Simulation summary

formula; case; functional; remark; Mo 3d5/2 XPS peak position on a Fermi-referenced binding-energy scale calibrated with one measured line [eV]; binding energy offset of the molybdenum 3d5/2 photoemission peak from the substrate's own peak [eV]
Mo(110)-(2×1) with 0.5 ML of O in threefold hollow sites; "surface Mo atom (bonded to O and 10 Mo, and to N of the adsorbate; 1.2 Å below the adsorbate-free surface's top heavy atom; one of 2 alike) beside intact adsorbed N2O, 0.89 nm⁻² coverage"; PBEsol ΔSCF on r²SCAN+rVV10 geometries; at best metastable, as a reacted form is lower; 228.00; 0.10